formula, symmetry, system, functional, remark, result
CdPbO2, #123, -, LDA, -, density of electronic states g(E) within roughly 0.2 eV on either side of the Fermi level 0.099 states/eV per atom
Cd3Ge, #225, -, r2SCAN, doubtful, density of electronic states g(E) within roughly 0.2 eV on either side of the Fermi level 0.273 states/eV per atom; Fermi-surface average of v_F 9.179 10⁵ m/s
GePbCSn, #25, -, PBE, -, density of electronic states g(E) within roughly 0.2 eV on either side of the Fermi level 0.346 states/eV per atom; Fermi-surface average of v_F 6.331 10⁵ m/s
Ca2CrO4, #139, -, PBE, -, density of electronic states g(E) within roughly 0.2 eV on either side of the Fermi level 0.354 states/eV per atom; DOS spin polarization near E_F 92.03 %; largest single-site spin moment (m_max) 1.798 μB
ordered W0.5Mo0.5N, #164, [1-100] axis strained uniaxially by +1.5%, PBEsol, -, density of electronic states g(E) within roughly 0.2 eV on either side of the Fermi level 0.437 states/eV per atom; Fermi-surface average of v_F 7.332 10⁵ m/s; ΔE vs. the undeformed cell 3.352 meV per atom; σ_uniaxial (tensile > 0) 7.532 GPa
RhPtCu6, #187, -, PBE, -, density of electronic states g(E) within roughly 0.2 eV on either side of the Fermi level 0.575 states/eV per atom
Ni2Cu2N, #123, [110] axis strained uniaxially by +1.6%, PBE, doubtful, density of electronic states g(E) within roughly 0.2 eV on either side of the Fermi level 0.626 states/eV per atom; DOS spin polarization near E_F -39.32 %
Nb5C2N3, #166, 8 GPa, rSCAN, -, density of electronic states g(E) within roughly 0.2 eV on either side of the Fermi level 0.406 states/eV per atom
BiP3Se2Te4, #44, -, PW91, -, density of electronic states g(E) within roughly 0.2 eV on either side of the Fermi level 0.505 states/eV per atom
Li2MnCoAs2, #115, [100] axis strained uniaxially by +0.8%, PBE, doubtful, density of electronic states g(E) within roughly 0.2 eV on either side of the Fermi level 0.585 states/eV per atom; DOS spin polarization near E_F -10.63 %; largest single-site spin moment (m_max) 2.377 μB; ΔE vs. the undeformed cell 0.187 meV per atom; σ_uniaxial (tensile > 0) 0.821 GPa
Pb2RuSnO6, #123, -, PBE, -, density of electronic states g(E) within roughly 0.2 eV on either side of the Fermi level 0.344 states/eV per atom
Fe2Co4InSi, #166, -, LDA, doubtful, density of electronic states g(E) within roughly 0.2 eV on either side of the Fermi level 0.458 states/eV per atom; DOS spin polarization near E_F -15.86 %